DFT results

At the rev-vdW-DF2 level, a Ta-on-Ca substitution (TaCa) (11-fold site) in Ca2CuGe2 (#12) (1/12 substitution) shows an average DOS within approximately ±0.4 eV of the Fermi level of 0.337 states/eV per atom.
According to GGA-PBEsol, a vanadium-on-Nb substitution in CNb2Si (#194) (1/16 substitution) has an average DOS within approximately ±0.4 eV of the Fermi level of 0.414 states/eV per atom.
According to GGA-PBEsol, Fe substituting for Mg in LiNbO3-type MgTiO3 (R3c) (1 in 8) has a total spin moment per cell of 4 Bohr magnetons and a largest local magnetic moment (spin contribution) of 3.482 Bohr magnetons.
At the LDA level, CaIn9Y2 (#123) shows an average DOS within approximately ±0.4 eV of the Fermi level of 0.478 states/eV per atom.
At the r2SCAN+SOC level, the (010) surface of Cd3Mg2Se2Te3 (#8) (8.9 Å slab) (remark: doubtful: it includes the strain energy of another functional's geometry) shows a surface energy of 0.34 J/m^2.
At the MN12-SX level, an Ag-on-Ga substitution (AgGa) in rock-salt GaN (1/16 substitution) shows a total spin moment per cell of 2 Bohr magnetons and a largest local magnetic moment (spin contribution) of 0.594 Bohr magnetons.
At the GGA-PBEsol level, Bi substituting for Se in SrLaAsSe (R3m) (1 in 7) shows a substitution energy E_sub of 3.16 eV.
According to BEEF-vdW, AsHf (#63) has an average volume per atom of 19.6 Å^3/atom.
According to PET-OMat-S (machine-learned potential), AsBa4Cd2P3 (#8) has an average volume per atom of 32.0 Å^3/atom.
According to HSE, a Ge-on-Ga substitution (GeGa) (site 3 of 3) in Al3Ga4InP8 (#6) (1/8 substitution) has a computed largest gap near EF of 1.718 eV and a computed ε(lowest unoccupied) − ε(highest occupied) of 0.000 eV.
According to WC, the neutral F interstitial (F(i)) in B4GaP5 (#44) (supercell of 30 atoms) has a computed ε(lowest unoccupied) − ε(highest occupied) of 0.000 eV.
At the HSE level, the (100) surface of AlCu2Se2Te (#36) (11.8 Å slab) (remark: doubtful: it includes the strain energy of another functional's geometry) shows a surface energy of 0.25 J/m^2.
At the HSE level, a slab cut parallel to the (001) plane of NTh (thickness of about 13 Å, with substitution of the outermost Th by Ti) shows a computed band-gap energy of 0.00 eV.
At the HSE level, CsF6Pd (#166) shows an average DOS within approximately ±0.4 eV of the Fermi level of 0.754 states/eV per atom.
According to OFR2, HfTaTi2Se8 (Cm) has an average DOS within approximately ±0.4 eV of the Fermi level of 0.395 states/eV per atom.
According to r2SCAN+D3(BJ), a sheet of BiBr3 (P21/c) (1 layer) has an average nearest-neighbour interatomic distance of 2.879 Å, a thickness d from the bottommost to the topmost atom of 3.333 Å, a length of lattice vector a of 7.176 Å and a lattice parameter b of 12.43 Å.
According to r2SCAN+rVV10, a S-on-As substitution (SAs) (site 1 of 2) in AsGa3NP (#156) (1/8 substitution) (remark: doubtful: the moment doesn't fit the electron count, so bands are partly filled on this k-mesh) has a total spin moment per cell of 0.556 Bohr magnetons and a largest local magnetic moment (spin contribution) of 0.036 Bohr magnetons.
At the GGA-PBEsol level, Mo2O10TiV (#75) shows a computed largest gap near EF of 1.319 eV and a computed ε(lowest unoccupied) − ε(highest occupied) of 0.000 eV.
According to r2SCAN+rVV10, a Ni-on-Ga substitution (NiGa) (site 2 of 6) in AlGa3P3Sb (#156) (1/18 substitution) has a computed ε(lowest unoccupied) − ε(highest occupied) of 0.000 eV.
At the GGA-PBEsol level, the (110) surface of BiInMgSn (#99) (12.2 Å slab) shows an average DOS within approximately ±0.2 eV of the Fermi level of 0.497 states/eV per atom.
According to r²SCAN, the (010) surface of BiRuSb (#14) (6.8 Å slab) has an E_vac − E_VBM of 4.61 eV.
According to GGA-PBEsol, a S-on-O substitution (SO) in Ba3O12Ta4 (#229) (dopant: S, 8.33%) has an average DOS within approximately ±0.4 eV of the Fermi level of 0.192 states/eV per atom.
According to SCAN+rVV10, the (100) surface of AgO4PZn (#82) (5.1 Å slab) has an E_vac − E_VBM of 7.03 eV.
At the LDA level, a Ga-on-Sn substitution (GaSn) in F2H2Sn (#4) (1/6 substitution) (remark: doubtful: differences from other cells or methods may come from unequal k-meshes, smearings or other settings) shows a largest local magnetic moment (spin contribution) of 0.767 Bohr magnetons.
According to WC, Au4Br5Cs4I7 (#35) (remark: doubtful: it includes the strain energy of another functional's geometry) has an enthalpy of mixing ΔH_mix from the I4/mmm end members CsAuBr3 and CsAuI3 of -0.921 meV atom⁻¹.
According to BEEF-vdW, a neutral vacant Al site (VAl) (site 1 of 5) in Al5Co2PtRu2 (#99) (supercell of 40 atoms) has an average DOS within approximately ±0.4 eV of the Fermi level of 0.538 states/eV per atom and a largest local magnetic moment (spin contribution) of 0.001 Bohr magnetons.
At the rev-vdW-DF2 level, the (101) surface of GeHfTa (#129) (10.2 Å slab) shows an average DOS within approximately ±0.2 eV of the Fermi level of 0.845 states/eV per atom.
At the HSE level, a neutral K-on-Cs antisite in CsKCdSn (Amm2) (32-atom cell) shows a computed largest gap near EF of 0.477 eV and a computed ε(lowest unoccupied) − ε(highest occupied) of 0.477 eV.
At the HSE level, Fe2Pd5 (#15) (remark: doubtful: the cells may be in different spin or electronic states, so their differences needn't come from the stated change) shows a spin polarization near the Fermi level of -52.50 % and a largest local magnetic moment (spin contribution) of 3.695 Bohr magnetons.
According to LDA, a slab cut parallel to the (101) plane of Al4BaPt4 (≈8-Å-thick layer with the outermost Al substituted by In, indices in the ordered crystal's lattice basis) has an average DOS within approximately ±0.2 eV of the Fermi level of 0.481 states/eV per atom.
At the HSE03 level, the (100) surface of Pt2Au3Ag2 (C2/m) (9.5 Å film) (remark: doubtful: it includes the strain energy of another functional's geometry) shows a surface energy of 1.25 J/m^2.
At the GGA-PBEsol level, Al8Pt (#139) shows an average DOS within approximately ±0.4 eV of the Fermi level of 0.392 states/eV per atom.